DFT results

DFT-PBE run on Li₂CrCl₄ [Cmmm] finished: maximum magnetic moment on an individual atom = 3.35 Bohr magnetons, magnetization = 0.00 T, min(E_non-FM) − EFM = -30 meV per magnetic atom
r2SCAN+U run on FeNbCl₆ [P1̄] finished: maximum magnetic moment on an individual atom = 3.58 Bohr magnetons, magnetization = 0.19 T, min(E_non-FM) − EFM = 1 meV per magnetic atom
DFT-r2SCAN run on Li₅Fe₃O₈ [P2/m] finished: maximum magnetic moment on an individual atom = 3.71 Bohr magnetons, magnetization = 0.00 T, min(E_non-FM) − EFM = -90 meV per magnetic atom
DFT-r2SCAN run on Co₆AsP₂ [Amm2] finished: maximum magnetic moment on an individual atom = 1.56 Bohr magnetons, magnetization = 0.00 T, Fermi-level spin polarization magnitude = 0.0 %, min(E_non-FM) − EFM = -15 meV per magnetic atom